Crystal & System & Theory & Remark & Result \\
\hline
clean (111) surface of copper & reaction HfCp(NMe2)3 → Hf(C5H5)(NMe2)2* + NMe2* (HfCp(NMe2)3 = (cyclopentadienyl)tris(dimethylamido)hafnium) at a full inhibitor layer of butylphosphonic acid (bound by BuPO3H2 → PC4H10O3* + ½ H2; 5.4 per nm²), at a gas pressure of 10 Pa, in a 1.48 nm² simulation cell & transition-state theory on rev-vdW-DF2//r2SCAN+rVV10 & not checked against measurements; a surface atom is drawn up, over an unknown barrier; from a constrained structure, not a true saddle; its electronic state is in doubt; the final products' energy is unknown; the inhibitors move aside, over an unknown barrier; with estimated vibrations & log10 of the net rate per site in s⁻¹ at 150 °C, ignoring competing reactions -42.2; log10 of the net rate per site in s⁻¹ at 250 °C, ignoring competing reactions -35.2; log10 of the net rate per site in s⁻¹ at 350 °C, ignoring competing reactions -30.4 \\
gaseous NbOF2⁻ & singlet, anion of: difluorooxoniobium & ωB97M-V//ωB97X-D3(BJ) & - & S–T gap E$_{triplet}$ − E$_{singlet}$ (without ZPVE) 0.25 eV \\
initially clean Ge(100)-p(2×2) with buckled dimers after adsorption of 12.5 N atoms per nm² & reaction N(g) → N(surface), A = 1.28 nm² per surface cell & rev-vdW-DF2//r2SCAN+rVV10 & r2SCAN+rVV10 missed its lab check on metals; a rebuilt layer, which a real surface needn't reach & ΔE$_r$ averaged over coverage from 0 to this value -5.04 eV \\
In$_2$O$_3$ in the amorphous state & O atom (bonded to 4 In; 3.00 Å from the defect) at an O vacancy (charge 0; the missing O was bonded to 3 In; nearest metals In at 1.5 Å, In at 1.8 Å, In at 3.0 Å, In at 3.6 Å and In at 3.7 Å) & LAK on r2SCAN geometries & such values missed their lab check; a learned potential made the glass & C_Q (e²qQ/h) of ¹⁷O -2.52 MHz \\